DFT results

At the r²SCAN+rVV10 level, CrTeI [#216] shows a bulk modulus of 28 GPa.
At the r²SCAN+DMFT at 600 K with a fixed double counting, paramagnetic level, HfFeP [#62] (double counting: fixed, bands: r2scan, kelvin: 600) shows a paramagnet's gap by DMFT of 0.0 eV, a paramagnet's largest lasting local moment along one axis by DMFT of 0.70 μB and a largest instantaneous local moment along one axis by DMFT of 1.82 μB.
At the r2SCAN level, Ru2SiO6 [P21] shows a volume of 11.0 Å³ per atom.
At the PBEsol level, Co2Ti4N3 [#123] shows a logarithmic mean energy of the phonons that couple of 17.4 meV, a London penetration depth without defects of 58 nm, a coherence length without defects of 324 nm, a spread of the superconducting gap over the Fermi surface of 134 % and a product of λ and the phonons' mean square energy of 537 meV².
According to r2SCAN, Fe2TaGa [#225] has a density of 11.30 g/cm³, a cohesive energy of 5.18 eV/atom and a states at Fermi level of 0.399 per eV per atom.
At the r2SCAN level, ScNbO3 [#1] shows an energy of formation of -3.25 eV per atom.
At the r²SCAN+rVV10 level, Hf2Te5 [R-3m] shows a net moment of 0.00 μB per atom.
At the r2SCAN level, TiFe2Zn [#225] shows a density of 6.98 g/cm³, an energy above competing phases of 163 meV/atom, a cohesive energy of 3.90 eV/atom and a states at Fermi level of 0.72 per eV per atom.
At the r2SCAN level, Ti3W5Ir2 [#123] shows a bulk modulus of 263 GPa.
At the r2SCAN level, Ba2O(O2) [#12] shows an energy of formation of -2.35 eV per atom.
According to r2SCAN, Nb8Fe7CoSb8 [#216] has an energy of formation of -0.25 eV per atom.
At the r2SCAN level, NaBaAlTeO6 [F-43m] shows a volume of 11.7 Å³ per atom.